Calculated properties

H-covered InP(001), 2×2 reconstructed, neutral B atom on In's site, one H on each dimer, 1.39 nm² cell | ωB97M-V//r²SCAN+rVV10 (remark: r2SCAN+rVV10 missed its lab check) | segregation energy from the tenth atomic layer to the second atomic layer (negative if favourable) -0.13 eV | segregation energy from the tenth atomic layer to the fourth atomic layer (negative if favourable) -0.67 eV | segregation energy from the tenth atomic layer to the sixth atomic layer (negative if favourable) -0.03 eV | segregation energy from the tenth atomic layer to the eighth atomic layer (negative if favourable) -0.21 eV